| formula | symmetry | system | method | remark | result | lab value |
|---|---|---|---|---|---|---|
| CrCoCl6 | R-3 | - | r²SCAN | - | density of states within about 0.2 eV of the Fermi level 0.577 states/eV per atom; spin polarisation near the Fermi level -98.89 %; largest spin moment on one atom 2.743 μB | - |
| Ni4Mn2NbTa | P4/mmm | under uniaxial strain of -1% in the [001] direction | GGA-PBEsol | - | density of states within about 0.2 eV of the Fermi level 0.714 states/eV per atom; spin polarisation near the Fermi level -31.17 %; largest spin moment on one atom 2.108 μB; energy relative to the unstrained cell 1.085 meV/atom; uniaxial stress, positive in tension -2.423 GPa | - |
| Sc5PSe4 | I4/m | under uniaxial strain of +1.6% in the [100] direction | r2SCAN-L | - | density of states within about 0.2 eV of the Fermi level 0.505 states/eV per atom | - |
| In2AsSb2P5 | I-4m2 | - | OFR2 | - | density of states within about 0.2 eV of the Fermi level 0.349 states/eV per atom | - |
| Fe3Sn2 | R-3m | - | r²SCAN | - | density of states within about 0.2 eV of the Fermi level 0.488 states/eV per atom; spin polarisation near the Fermi level -19.59 %; largest spin moment on one atom 2.465 μB | ordered moment = 2.02 μB (rhombohedral, for Fe, 4.2 K) |
| Lu5CSe4 | I4 | in the La5CSe4 lattice | r2SCAN+SOC | - | density of states within about 0.2 eV of the Fermi level 0.621 states/eV per atom | - |
| CuNiRh4 | P3m1 | -2.4% strain along the [0001] axis, no transverse cell relaxation | r²SCAN | - | density of states within about 0.2 eV of the Fermi level 1.111 states/eV per atom; spin polarisation near the Fermi level -11.72 %; largest spin moment on one atom 1.010 μB | - |
| TiTa3B4 | Pmm2 | +2.4% uniaxial strain along [001] | GGA-PBEsol | - | density of states within about 0.2 eV of the Fermi level 0.240 states/eV per atom; energy relative to the unstrained cell 8.826 meV/atom; uniaxial stress, positive in tension 10.45 GPa | - |
| alpha-Ta2C | P-3m1 | +3% (11-20) biaxial strain | r²SCAN | - | density of states within about 0.2 eV of the Fermi level 0.213 states/eV per atom; energy relative to the unstrained cell 40.19 meV/atom; mean in-plane stress, positive in tension 14.94 GPa | - |
| cubic PbBaO3 | Pm-3m | - | PBEsol+SOC | - | density of states within about 0.2 eV of the Fermi level 0.351 states/eV per atom | - |
| AuBaP | P-6m2 | under uniaxial strain of +0.5% in the [0001] direction | GGA-PBEsol | - | density of states within about 0.2 eV of the Fermi level 0.171 states/eV per atom; energy relative to the unstrained cell 0.173 meV/atom; uniaxial stress, positive in tension 0.380 GPa | - |
| 1T-PtSe2 | P-3m1 | under uniaxial strain of +1% in the [11-20] direction | r2SCAN+D3(BJ) | - | density of states within about 0.2 eV of the Fermi level 0.176 states/eV per atom; mean Fermi velocity 3.530 10⁵ m/s; energy relative to the unstrained cell 0.903 meV/atom; uniaxial stress, positive in tension 1.262 GPa | - |
| Sn6PdCo | R-3 | in the CoCuSn6 lattice | optPBE-vdW | - | density of states within about 0.2 eV of the Fermi level 0.673 states/eV per atom | - |
| WGe2 | Fddd | - | GGA-PBEsol | - | density of states within about 0.2 eV of the Fermi level 0.459 states/eV per atom | - |
| In2Au2Cu | P-3m1 | - | GGA-PBEsol | - | density of states within about 0.2 eV of the Fermi level 0.230 states/eV per atom | - |
| Pt6ZnMg | Fm-3m | -1.6% (111) biaxial strain | WC | - | density of states within about 0.2 eV of the Fermi level 0.863 states/eV per atom | - |
| SnNiPd | P4/nmm | - | vdW-DF2 | - | density of states within about 0.2 eV of the Fermi level 0.321 states/eV per atom | - |
| Zr8Pt | I4/mmm | on the lattice of Ta8Pt | GGA-PBEsol | - | density of states within about 0.2 eV of the Fermi level 1.314 states/eV per atom | - |
| rutile WO2 | - | P = 3 GPa | OFR2 | - | density of states within about 0.2 eV of the Fermi level 0.292 states/eV per atom | - |
| Mn5Ge | P-62m | - | GGA-PBEsol | - | density of states within about 0.2 eV of the Fermi level 0.936 states/eV per atom; shear modulus (Hill average) 95.22 GPa; Young's modulus (Hill average) 256.9 GPa; elastic constant C11 428.0 GPa; elastic constant C12 263.0 GPa; elastic constant C13 170.4 GPa | - |
| AlIn3O | Pm-3m | in the Sc3AlO lattice | r²SCAN | - | density of states within about 0.2 eV of the Fermi level 0.385 states/eV per atom; elastic constant C11 219.8 GPa; elastic constant C12 134.2 GPa; elastic constant C44 -11.47 GPa | - |
| Cu3MoTi3 | R3m | - | BEEF-vdW | - | density of states within about 0.2 eV of the Fermi level 0.953 states/eV per atom | - |
| UPt2Ge2 | P4/nmm | - | HSE | - | density of states within about 0.2 eV of the Fermi level 0.336 states/eV per atom; spin polarisation near the Fermi level 7.35 %; largest spin moment on one atom 2.104 μB | - |
| Co3RuMo2 | R-3m | - | r²SCAN | doubtful: the cells may be in different spin or electronic states, so their differences needn't come from the stated change | density of states within about 0.2 eV of the Fermi level 0.877 states/eV per atom | - |
| Cu3CS4 | I-42m | under uniaxial strain of -1% in the [001] direction | HSE | doubtful: the average over energy may be far from the value at the Fermi level itself, and can even change the other way | density of states within about 0.2 eV of the Fermi level 0.554 states/eV per atom | - |
| TaMoTiC3 | P3m1 | under uniaxial strain of -2% in the [0001] direction | M11-L | - | density of states within about 0.2 eV of the Fermi level 0.421 states/eV per atom | - |
| IrCu4Ag | P3m1 | +3% uniaxial strain along [11-20] | WC | doubtful: the average over energy may be far from the value at the Fermi level itself, and can even change the other way | density of states within about 0.2 eV of the Fermi level 0.546 states/eV per atom | - |
| AlB2 | P6/mmm | under uniaxial strain of +2% in the [1-100] direction | HSE12 | - | density of states within about 0.2 eV of the Fermi level 0.101 states/eV per atom; energy relative to the unstrained cell 6.312 meV/atom; uniaxial stress, positive in tension 11.96 GPa | - |
| Al8Ge | I4/mmm | - | SCAN+rVV10 | - | density of states within about 0.2 eV of the Fermi level 0.390 states/eV per atom | - |
| ZnPt5P | P4/mmm | P = 2.5 GPa | OFR2 | - | density of states within about 0.2 eV of the Fermi level 0.435 states/eV per atom | - |
| Al4NiCo2Ru | P4/mmm | +1.2% (100) biaxial strain | r²SCAN | - | density of states within about 0.2 eV of the Fermi level 0.292 states/eV per atom; spin polarisation near the Fermi level 15.93 %; largest spin moment on one atom 0.669 μB | - |
| YLuSi2 | Amm2 | - | r²SCAN | - | density of states within about 0.2 eV of the Fermi level 0.451 states/eV per atom; mean Fermi velocity 5.063 10⁵ m/s; shear modulus (Hill average) 70.40 GPa; Young's modulus (Hill average) 170.1 GPa; Poisson's ratio (Hill average) 0.208; longitudinal speed of sound in a polycrystal 5.466 km/s | - |